Computed values

Calculations on Li2Br3 [R-3c, No. 167] with AM05 yield a density of states within about 0.2 eV of the Fermi level of 1.048 states/eV per atom.
With PBE, we obtain for β-TiBr3 [P63/mcm] (+3.6% biaxial strain in the (0001) plane) (remark: doubtful) a density of states within about 0.2 eV of the Fermi level of 0.631 states/eV per atom and a spin polarisation near the Fermi level of 62.21 %.
Calculations on In8CuAu [C222, No. 21] (-4.5% biaxial strain in the (001) plane) with PBE (remark: doubtful) yield a density of states within about 0.2 eV of the Fermi level of 0.417 states/eV per atom.
Calculations on Hf2MoN3 [Immm] (at 12 GPa) with PBEsol yield a density of states within about 0.2 eV of the Fermi level of 0.354 states/eV per atom.